DFT results

Formula	Symmetry	Functional	Shear modulus G [GPa]	Elastic modulus (E) [GPa]	Poisson's ratio σ	ρ [g/cm³]	Hydrostatic bulk modulus [GPa]	Universal elastic anisotropy (A_U)
Cu₂Sn₇Sr₆	C2/m, No. 12	r2SCAN	26.9	66.5	0.23	5.47	41.5	0.28
SrAuSn3	I4mm	r2SCAN	10.6	30.0	0.41	7.66	57.4	1.9
B₂NbO₆Sr	P1̄, No. 2	r2SCAN	40.1	107	0.34	4.14	103	2.5
P₅TeY₆	C2/m, No. 12	r2SCAN	60.4	147	0.22	4.72	86.1	0.46
Ba₃C₄Rh	C2/m, No. 12	r2SCAN	16.7	44.7	0.34	5.36	44.9	5.8
F₃H₂Li	Pnma, No. 62	r²SCAN+rVV10	19.0	48.6	0.28	2.30	36.6	1.8
BC₃La₃	Cmcm, No. 63	r2SCAN	36.8	97.7	0.33	5.96	94.2	0.55
La2GeP	Cmcm	r²SCAN+rVV10	40.8	103	0.26	5.76	71.6	0.77
C₂GaHf₄S	P6̄m2, No. 187	r2SCAN	123	294	0.20	11.2	163	0.02
C₂₄H₂₆Cd₂N₄O₁₀	P1̄, No. 2	r²SCAN+rVV10	8.5	22.4	0.32	2.03	15.1	8.6
Ir₂Sc₂Zn	Immm, No. 71	r2SCAN	43.2	118	0.37	10.2	148	1.0
Bi₂MgNi₂Zr	I4̄2d, No. 122	r2SCAN	57.2	144	0.25	8.99	97.7	0.05
O₁₄Rb₂Te₂U₃	P1̄, No. 2	r2SCAN	19.0	46.8	0.23	5.96	22.1	4.0
C₄H₂₀MnN₄Te₂	C2/c, No. 15	r²SCAN+rVV10	5.2	13.9	0.33	2.37	13.6	5.9
AlLaMgPt	Cmc2₁, No. 36	r2SCAN	36.9	95.2	0.29	7.31	74.7	0.46
BiSSc₂	R3m, No. 160	r2SCAN	32.5	85.8	0.32	6.30	76.0	1.5